{"formula": "Ta4N3", "sg": "I4/mmm, No. 139", "case": "Cr_i, NaCl-derived structure with ordered structural vacancies", "xc": "r2SCAN", "Bader charge of Cr [e]": 0.07, "magnetic moment of Cr [μB]": 0, "relaxation volume [Å³]": 12.8, "shortest Cr-N distance [Å]": 2.19, "shortest Cr-Ta distance [Å]": 2.25}
{"formula": "Ti2AlN", "sg": "P63/mmc", "case": "Cr on Ti's site", "xc": "r2SCAN", "Bader charge of Cr [e]": 0.62, "magnetic moment of Cr [μB]": 2.35, "relaxation volume [Å³]": -3.0, "shortest Cr-N distance [Å]": 2.07}